Simulation summary

wurtzite GaN (space group P6_3mc, hexagonal), complex of a Ca substitutional on Ga and Be in an interstitial position (Ca_Ga–Be_i), charge +1, atom: N with 1 Be at 1.59 Å, 3 Ga at 1.98 Å and 1 Ca at 2.29 Å, 1.6 Å from the defect | r²SCAN | net Bader charge on N in the ground state -1.89 e | Δq_Bader(N) relative to the pristine bulk -0.28 e
beta-Si3N4 (10-10) (clean surface), surface N atom (bonded to 2 Si, and to Al of the adsorbate; level with the adsorbate-free surface's top heavy atom; one of 2 alike) beside reacted AlCl3 (split into AlCl (on N) and 2 × Cl (on Si)), 0.76 nm⁻² coverage | r²SCAN on r²SCAN+rVV10 geometries (remark: other products may be lower) | N Bader charge (ground state) -2.29 e | Bader charge on N in the core-hole state, including the charge of the hole -1.70 e
wurtzite AlN (space group P6_3mc, hexagonal), complex of a Si substitutional on Al and a Zn substitutional on Al (Si_Al–Zn_Al), charge 0, atom: N with 1 Si at 1.73 Å, 2 Al at 1.89 to 1.90 Å and 1 Zn at 2.08 Å, 1.7 Å from the defect | r²SCAN | net Bader charge on N in the ground state -2.27 e | Δq_Bader(N) relative to the pristine bulk 0.14 e
pristine anatase TiO2(101), N atom (bonded to 3 H, and to Ti of the surface) of intact adsorbed NH3, 0.86 nm⁻² coverage | r²SCAN on r²SCAN+rVV10 geometries | N Bader charge (ground state) -1.26 e | Bader charge on N in the core-hole state, including the charge of the hole -1.36 e | adsorbate's uptake of Bader electrons in response to core ionisation (overstates the charge transfer) 0.16
bare W(110) surface, N atom (in C12H30MoN4; bonded to 2 C and Mo) of reacted Mo(NtBu)2(NMe2)2 (split into C10H24MoN3 (on W) and C2H6N (on W)), 0.67 nm⁻² coverage | r²SCAN on r²SCAN+rVV10 geometries (remark: other products may be lower) | N Bader charge (ground state) -1.21 e | Bader charge on N in the core-hole state, including the charge of the hole -1.18 e | adsorbate's uptake of Bader electrons in response to core ionisation (overstates the charge transfer) 0.77
hexagonal BN, complex of a Si substitutional on B and H in an interstitial position (Si_B–H_i), at the measured lattice, charge 0, atom: N with 3 B at 1.45 to 1.46 Å, 2.9 Å from the defect | r²SCAN | net Bader charge on N in the ground state -2.22 e | Δq_Bader(N) relative to the pristine bulk 0.00 e
bare monoclinic HfO2(-111), N atom (bonded to 2 C and Zr, and to Hf of the surface; N-C 1.46 to 1.47 Å, N-Zr 2.30 Å, N-surface Hf 2.30 Å) of intact adsorbed ZrCp(NMe2)3, coverage 0.76 per nm² | r²SCAN on r²SCAN+rVV10 geometries | N Bader charge (ground state) -1.30 e | Bader charge on N in the core-hole state, including the charge of the hole -1.21 e | adsorbate's uptake of Bader electrons in response to core ionisation (overstates the charge transfer) 0.20